Calculated properties

compound & space group & system & functional & remark & result \\
\hline
the fourth transition state in the aqueous cleavage of the Si-O bond of SiF3-OZr(OH)3 (a cluster model of a silicate of Zr) by F⁻ & - & 3 further explicit waters, etchant at 1 mol/L, associative path; at this point: Si-O breaks & ωB97M-V/SMD//B3LYP-D4 & - & Si(central)–O(leaving) Wiberg index 0.07; net atomic charge of the silicon centre from intrinsic atomic orbitals 2.03 e; IAO partial charge of the leaving oxygen atom -0.90 e \\
zincite (zinc oxide) & - & point defect Mo(Zn), charge +2, spin 1, about C3v symmetry, nucleus: O with 3 Zn at 1.97 Å and 1 Mo at 2.19 Å, 2.19 Å from the atom with the most spin & HSE06 & - & ¹⁷O HFC principal value Aii (lowest in magnitude) 0.38 MHz; intermediate-magnitude principal value of the ¹⁷O hyperfine tensor 0.38 MHz; oxygen-17 hyperfine interaction tensor eigenvalue farthest from zero 4.55 MHz; core contribution to the ¹⁷O Fermi contact term 0.14 MHz \\
amorphous multicomponent oxide with In, Ga and Zn cations in a mole ratio of 5:1:6 & - & O atom (bonded to 3 In and 1 Zn; 3.13 Å from the defect) at an O vacancy holding two H (charge +2; as one H on metal and a hydroxyl; the missing O was bonded to 2 In and 1 Ga; nearest metals Ga at 1.8 Å, In at 2.3 Å, In at 2.4 Å, Zn at 3.4 Å and Zn at 3.7 Å) & r2SCAN & not checked against measurements; a learned potential made the glass; without the cell's charged background, about 0.2 eV higher per unit of positive charge; with the core hole its sign may differ & initial-state oxygen 1s core-electron binding energy minus its mean value in the film without defects -0.27 eV; O 1s binding energy shift without final-state effects, relative to the same atom in the absence of the defect 0.06 eV \\
hafnium disilicide (HfSi2) & #63 & free-standing 0.58 nm diameter [001] nanowire, Hf2Si4 per period, 6 atoms in total & RPBE on rescaled r²SCAN geometries & this method missed its lab check on elements' work functions & Φ 4.07 eV \\